| Formula | Symmetry | Theory | Result |
|---|---|---|---|
| MgZrO3 (magnesium zirconium oxide) | #161 | QSGW with the vertex | vertex-corrected QSGW band gap 7.95 eV; minimum direct band gap from QSGW with vertex corrections 7.96 eV |
| BiRu2O6 (bismuth ruthenium oxide) | #162 | HSE | computed minimum direct band gap 0.80 eV; theoretical density 7.38 g/cc; energy above the convex hull of competing phases 32 meV/atom |